Calculated properties

| compound | system | method | remark | result |
|---|---|---|---|---|
| Mg-doped BP (F-43m, 6.7×10²⁰ cm⁻³, 1.56% of B sites substituted) | regularly spaced neutral dopants, constrained to the pristine r2SCAN cell, no SO coupling | r²SCAN | not checked against measurements; its carriers are neither clearly free nor bound | change in CBM energy due to doping, with the host atom cores as reference 0.041 eV; retained spectral weight at the conduction band minimum (CBM) 96 %; magnesium character of the conduction band edge 0.4 % |
| 2H-MoS2 (space group P63/mmc) with Ge replacing 2.08% of the S atoms (7.7×10²⁰ cm⁻³) | non-SOC calculation, bulk layered phase, ordered array of charge-neutral dopants, undoped lattice constants from r2SCAN+rVV10 | r²SCAN on r²SCAN+rVV10 geometries | not checked against measurements | change in CBM energy due to doping, with the host atom cores as reference 0.010 eV; retained spectral weight at the conduction band minimum (CBM) 95 %; germanium character of the conduction band edge 0.2 % |
| 2H-WS2 (space group P63/mmc) with Os replacing 4.17% of the W atoms (7.7×10²⁰ cm⁻³) | bulk layered material, dopants in the neutral charge state, periodically repeated, pristine-host r2SCAN+rVV10 cell, C2v (mm2) point symmetry at the dopant site, without SOC | HSE06 on r²SCAN+rVV10 geometries | not checked against measurements | change in CBM energy due to doping, with the host atom cores as reference -0.069 eV; retained spectral weight at the conduction band minimum (CBM) 82 %; osmium character of the conduction band edge 5.0 % |
| ZnSe (F-43m) with Sb on 3.12% of the Se sites (6.9×10²⁰ cm⁻³) | periodic array of neutral dopants, at the undoped r2SCAN lattice, site symmetry -43m, no spin-orbit coupling | TASK on r²SCAN geometries | not checked against measurements; another form is close in energy, and other methods may prefer it; its carriers are neither clearly free nor bound | change in CBM energy due to doping, with the host atom cores as reference 0.079 eV; retained spectral weight at the conduction band minimum (CBM) 97 %; antimony character of the conduction band edge 1.1 %; CBM spin splitting (minority − majority) 0.009 eV |
| Zn-doped cubic BN (F-43m) with 1.56% of the B sites substituted (1.3×10²¹ cm⁻³) | regularly spaced neutral dopants, constrained to the pristine r2SCAN cell, no SO coupling | LAK on r²SCAN geometries | not checked against measurements; its carriers are neither clearly free nor bound | change in CBM energy due to doping, with the host atom cores as reference 0.050 eV; retained spectral weight at the conduction band minimum (CBM) 98 %; zinc character of the conduction band edge 2.1 %; CBM spin splitting (minority − majority) 0.002 eV |
| AlAs (F-43m) with Ge on 1.56% of the As sites (3.4×10²⁰ cm⁻³) | periodic array of neutral dopants, at the undoped r2SCAN lattice, no spin-orbit coupling | TASK on r²SCAN geometries | not checked against measurements; its carriers are neither clearly free nor bound | change in CBM energy due to doping, with the host atom cores as reference 0.020 eV; retained spectral weight at the conduction band minimum (CBM) 100 %; germanium character of the conduction band edge 0.5 %; CBM spin splitting (minority − majority) 0.001 eV |
| heavily doped Si (Fd-3m) with Mn substituting for 1.56% of the host atoms (7.7×10²⁰ cm⁻³) | non-SOC calculation, ordered array of charge-neutral dopants, undoped r2SCAN cell parameters, dopant point group -43m | LAK on r²SCAN geometries | not checked against measurements | change in CBM energy due to doping, with the host atom cores as reference 0.044 eV; retained spectral weight at the conduction band minimum (CBM) 86 %; manganese character of the conduction band edge 12 %; CBM spin splitting (minority − majority) -0.110 eV |
| 3C-SiC (F-43m) with Be on 3.12% of the C sites (1.5×10²¹ cm⁻³) | periodic array of neutral dopants, at the undoped r2SCAN lattice, site symmetry -42m, no spin-orbit coupling | r²SCAN | not checked against measurements; another form is close in energy, and other methods may prefer it | change in CBM energy due to doping, with the host atom cores as reference 0.104 eV; retained spectral weight at the conduction band minimum (CBM) 96 %; beryllium character of the conduction band edge 1.8 %; CBM spin splitting (minority − majority) 0.048 eV |
| 2H-MoS2 (space group P63/mmc) with Si replacing 2.08% of the S atoms (7.7×10²⁰ cm⁻³) | non-SOC calculation, bulk layered phase, ordered array of charge-neutral dopants, undoped lattice constants from r2SCAN+rVV10 | HSE06 on r²SCAN+rVV10 geometries | not checked against measurements | change in CBM energy due to doping, with the host atom cores as reference 0.013 eV; retained spectral weight at the conduction band minimum (CBM) 96 %; silicon character of the conduction band edge 0.1 % |